When LaPtBiO<sub>6</sub> [P312] is calculated with DFT (LDA), the C<sub>33</sub> is 146.0 GPa, the C<sub>44</sub> is 62.35 GPa, the Voigt-Reuss-Hill Poisson ratio ν<sub>VRH</sub> is 0.343, the polycrystalline P-wave velocity is 4.986 km/s, the shear sound speed (polycrystalline) is 2.439 km/s and the Debye temperature from elastic constants is 337.6 K. When Ga4Te3Se [P3m1] is calculated with r2SCAN+D3(BJ), the volume per atom is 29.0 Å3/atom. We ran DFT-r2SCAN on CsCl-type ruthenium monoaluminide (-1.2% uniaxial strain along [001]) and found that its DOS near E<sub>F</sub> (about ±0.2 eV) is 0.753 states/eV per atom, its average band velocity magnitude at E<sub>F</sub> is 5.836 10⁵ m/s, its orientationally averaged unscreened plasma frequency is 8.088 eV, its ħω_p,ab is 8.071 eV, its Drude plasma energy ħω_p along the c axis is 8.121 eV and its directionally averaged resistivity–mean free path product is 5.486 10⁻¹⁶ Ω m². We ran TM on RuAl<sub>5</sub> [I4/mcm] (on the lattice of CoAl5) and found that its DOS near E<sub>F</sub> (about ±0.4 eV) is 0.414 states/eV per atom. We ran AM05 on KNa<sub>2</sub>N<sub>9</sub> [C2/m] (remark: doubtful) and found that its average electron effective mass is 1.39 m0. When Cu2InGaS4 [I-4] (+0.75% uniaxial strain along [110]) is calculated with DFT-HSE06, the unit-cell parameter c is 10.82 Å, the ρ is 4.500 g/cm3, the mean nearest-neighbor separation is 2.331 Å, the shortest In–neighbor distance in the first coordination shell is 2.471 Å, the maximum first-shell In–neighbour separation r<sub>max</sub> is 2.473 Å and the average strain perpendicular to the loading direction is -0.222 %. When RuCuAl [I4mm] is calculated with DFT-PBEsol, the ΔE<sub>f</sub> is -0.16 eV/atom. When V<sub>3</sub>Se<sub>2</sub> [I4/mmm] (on the lattice of Nb3Se2) is calculated with rVV10 (remark: without LO-TO splitting), the top zone-centre optical mode is 344 1/cm.